DFT results

With DFT (PBE), we obtain for indium-site lead in rhombohedral AlInO3 [R32] (1 of 8 replaced) a M_tot per cell of 0.926 μ_B and a maximum spin magnetic moment on a single atom of 0.217 μ_B.
Calculations on a neutral tin vacancy in tetragonal ordered Sn0.5Si0.5O2 [I41/amd] (cell size N_atoms = 36) with DFT-LDA yield a M_tot per cell of 0.000 μ_B and a maximum spin magnetic moment on a single atom of 0.000 μ_B.
Calculations on oxygen-site fluorine in t-hafnia (doped with 25% fluorine) with DFT (PBEsol) (remark: doubtful) yield a M_tot per cell of 0.000 μ_B and a maximum spin magnetic moment on a single atom of 0.000 μ_B.
Calculations on a neutral Ta vacancy in TaNbO5 [C2/m] (28-atom cell) with r²SCAN+rVV10 yield a M_tot per cell of 5 μ_B and a maximum spin magnetic moment on a single atom of 0.714 μ_B.
With LAK, we obtain for Pt substituting for Cu in L10 NiCu [P4/mmm] (1 in 16) a M_tot per cell of 10.91 μ_B and a maximum spin magnetic moment on a single atom of 0.729 μ_B.
With DFT-LDA, we obtain for Se substituting for I in SbSI [Pnma] (1 in 8) (remark: doubtful) a M_tot per cell of 0.453 μ_B and a maximum spin magnetic moment on a single atom of 0.218 μ_B.
With r²SCAN+D3(BJ), we obtain for indium-site lead in hexagonal ordered In0.5Ga0.5Se [P-6m2] (1 of 8 replaced) (remark: doubtful: the moment doesn't fit the electron count, so bands are partly filled on this k-mesh) a M_tot per cell of 0.778 μ_B and a maximum spin magnetic moment on a single atom of 0.142 μ_B.
With PBE+D3(BJ), we obtain for neutral antisite sulfur on the carbon sublattice in rhombohedral Al2CS [R3m] (cell size N_atoms = 28) (remark: doubtful) a M_tot per cell of 0.173 μ_B and a maximum spin magnetic moment on a single atom of 0.004 μ_B.
Calculations on nitrogen-site carbon (next to 3 Al and 1 Sc) in monoclinic Al4ScYN6 [Cm] (1 of 18 replaced) with r2SCAN meta-GGA yield a M_tot per cell of 1 μ_B and a maximum spin magnetic moment on a single atom of 0.352 μ_B.
With WC, we obtain for In substituting for Mg in SrMg2As2 [P-3m1] (under -3% of biaxial strain in the (0001) plane (on the ordered crystal's own axes), 25% In) (remark: doubtful: the moment doesn't fit the electron count, so bands are partly filled on this k-mesh) a M_tot per cell of 0.511 μ_B and a maximum spin magnetic moment on a single atom of 0.075 μ_B.
With r²SCAN+rVV10, we obtain for Cl substituting for Te (site 3 of 4) in MoTe4Br [P-1] (1 in 16) (remark: doubtful) a M_tot per cell of 1 μ_B.
Calculations on a neutral fluorine vacancy (next to 2 Mg and 1 Zn) in orthorhombic ordered Mg0.5Zn0.5F2 [Cmmm] (biaxial ε_∥ = -2% on (001) ≡ {001}_tet, 24 atoms/cell) with TPSS (remark: doubtful) yield a M_tot per cell of 1 μ_B.
Calculations on a neutral aluminum vacancy in zincblende aluminum nitride (cell size N_atoms = 54) with DFT-LDA yield a M_tot per cell of 3 μ_B and a maximum spin magnetic moment on a single atom of 0.614 μ_B.
Calculations on a neutral native chromium interstitial in rhombohedral chromium trifluoride [R-3c] (cell size N_atoms = 32) with DFT (PBE) yield a M_tot per cell of 30 μ_B.
With DFT (PBE), we obtain for phosphorus-site germanium in monoclinic InTlP2S7 [C2] (doped with 16.7% germanium) (remark: doubtful: the moment doesn't fit the electron count, so bands are partly filled on this k-mesh) a M_tot per cell of 0.611 μ_B and a maximum spin magnetic moment on a single atom of 0.148 μ_B.
With B3LYP, we obtain for germanium-site gallium (site 2 of 7) in trigonal ordered Ge0.875Si0.125 [P3m1] (doped with 14.3% gallium) (remark: doubtful) a M_tot per cell of 0.125 μ_B and a maximum spin magnetic moment on a single atom of 0.048 μ_B.
With HSE06 hybrid DFT, we obtain for carbon-site nitrogen (next to 4 Si) in hexagonal TiSi2C3 [P63mc] (doped with 5.56% nitrogen) (remark: doubtful) a M_tot per cell of 0.108 μ_B and a maximum spin magnetic moment on a single atom of 0.011 μ_B.
Calculations on platinum-site iridium in cubic PtTiSi [F-43m] (1 of 8 replaced) with DFT (PBE) (remark: doubtful: the moment doesn't fit the electron count, so bands are partly filled on this k-mesh) yield a M_tot per cell of 0.698 μ_B and a maximum spin magnetic moment on a single atom of 0.078 μ_B.
With r2SCAN meta-GGA, we obtain for S substituting for P in TiPI [P3m1] (1 in 9) a M_tot per cell of 1 μ_B and a maximum spin magnetic moment on a single atom of 0.191 μ_B.
Calculations on oxygen-site nitrogen (next to 1 Co and 3 Cr) in cubic Cr4MgCoO8 [F-43m] (doped with 12.5% nitrogen) with r2SCAN meta-GGA (remark: not the ground state) yield a M_tot per cell of 14 μ_B and a maximum spin magnetic moment on a single atom of 2.899 μ_B.
With DFT-LDA, we obtain for selenium-site arsenic in hexagonal ordered AlTe0.5Se0.5 [P63mc] (1 of 8 replaced) (remark: doubtful: the moment doesn't fit the electron count, so bands are partly filled on this k-mesh) a M_tot per cell of 0.555 μ_B and a maximum spin magnetic moment on a single atom of 0.048 μ_B.
With PBE+U+D3, we obtain for magnesium-site silver (site 1 of 2) in rhombohedral ordered Mg0.6Zn0.4O [R-3m] (1 of 12 replaced) a M_tot per cell of 1 μ_B and a maximum spin magnetic moment on a single atom of 0.358 μ_B.
With r²SCAN+D3(BJ), we obtain for oxygen-site nitrogen in trigonal zirconium dioxide [P-3m1] (doped with 8.33% nitrogen) a M_tot per cell of 1 μ_B and a maximum spin magnetic moment on a single atom of 0.554 μ_B.
With DFT (PBEsol), we obtain for a neutral oxygen vacancy (site 1 of 3) in orthorhombic ordered Ba0.2Sr0.8O [Immm] (cell size N_atoms = 30) (remark: doubtful: the moment doesn't fit the electron count, so bands are partly filled on this k-mesh) a M_tot per cell of 0.666 μ_B and a maximum spin magnetic moment on a single atom of 0.020 μ_B.
With DFT (PBEsol), we obtain for a neutral Si vacancy in GeSiO4 [P21] (24-atom cell) a M_tot per cell of 4 μ_B.
Calculations on a neutral Mg vacancy in Mg2HgSeTe2 [I-4m2] (under +2.4% of biaxial strain in the (001) plane (on the ordered crystal's own axes), 30-atom cell) with r2SCAN meta-GGA (remark: doubtful: the moment doesn't fit the electron count, so bands are partly filled on this k-mesh) yield a M_tot per cell of 1.247 μ_B and a maximum spin magnetic moment on a single atom of 0.144 μ_B.
Calculations on neutral antisite molybdenum on the vanadium sublattice in trigonal VMoS2Te2 [P3m1] (cell size N_atoms = 24) with DFT-LDA yield a M_tot per cell of 1.339 μ_B and a maximum spin magnetic moment on a single atom of 0.329 μ_B.
Calculations on Hf substituting for Ta in Li5TaO5 [C2/m] (1 in 6) with r2SCAN meta-GGA yield a M_tot per cell of 1 μ_B and a maximum spin magnetic moment on a single atom of 0.173 μ_B.
With rSCAN, we obtain for oxygen-site nitrogen (next to 3 Ga) in monoclinic AlGaO3 [Cm] (doped with 16.7% nitrogen) a M_tot per cell of 1 μ_B and a maximum spin magnetic moment on a single atom of 0.598 μ_B.
Calculations on scandium-site titanium in orthorhombic lanthanum scandate [Pnma] (doped with 25% titanium) with DFT (PBE) yield a M_tot per cell of 1 μ_B and a maximum spin magnetic moment on a single atom of 0.587 μ_B.
With DFT (PBEsol), we obtain for titanium-site aluminum (site 2 of 2) in orthorhombic ordered Hf0.25Zr0.25Ti0.5O2 [Imm2] (doped with 25% aluminum) (remark: doubtful) a M_tot per cell of 0.484 μ_B and a maximum spin magnetic moment on a single atom of 0.055 μ_B.
With SCAN, we obtain for a neutral tungsten vacancy in trigonal ordered W0.5Mo0.5Se0.5Te1.5 [P3m1] (cell size N_atoms = 24) (remark: doubtful) a M_tot per cell of 0.450 μ_B and a maximum spin magnetic moment on a single atom of 0.089 μ_B.